{"formula": "Ba2ZrTe2Se2", "sg": "Pbam", "xc": "r2SCAN+rVV10", "net magnetization [Bohr magnetons per atom]": 0.0}
{"formula": "La4S2Br3", "sg": "P-3m1", "xc": "vdW-DF3-opt2", "net magnetization [Bohr magnetons per atom]": 0.0}
{"formula": "beta-FeP4", "sg": "C2/c", "xc": "r²SCAN", "net magnetization [Bohr magnetons per atom]": 0.0}
{"formula": "Ti2NbGaH", "sg": "P4/mmm", "xc": "r²SCAN", "net magnetization [Bohr magnetons per atom]": 0.1}
{"formula": "InN", "sg": "F-43m", "xc": "r²SCAN", "net magnetization [Bohr magnetons per atom]": 0.0}
{"formula": "V2WO6", "sg": "Pbcn", "xc": "r2SCAN+U", "net magnetization [Bohr magnetons per atom]": 0.0}
{"formula": "TlSrSb3Si2O13", "sg": "P-31m", "xc": "rev-vdW-DF2", "net magnetization [Bohr magnetons per atom]": 0.0}
{"formula": "Li3GeSb3Te7", "sg": "R3m", "xc": "r²SCAN", "net magnetization [Bohr magnetons per atom]": 0.0}
{"formula": "Ba3Ag2Si2Te8", "sg": "I-42d", "xc": "r2SCAN+rVV10", "net magnetization [Bohr magnetons per atom]": 0.0}
{"formula": "Sb2TeSe2", "sg": "R-3m", "xc": "HSE06+D3", "net magnetization [Bohr magnetons per atom]": 0.0}
{"formula": "ZnPt2O5", "sg": "Pnma", "xc": "HSE06", "net magnetization [Bohr magnetons per atom]": 0.0}
{"formula": "TiWCl6", "sg": "P-31m", "xc": "r2SCAN+U+rVV10", "net magnetization [Bohr magnetons per atom]": 0.2}